Calculated properties

half-Heusler LuPtBi in F-43m
functional: PBEsol
bulk modulus B: 104 GPa